First-principles data

- magnesium titanium nitride (MgTiN$_{2}$) (R$\bar{3}$m): hybrid DFT (HSE06) calculated E$_{g}$ 1.3 eV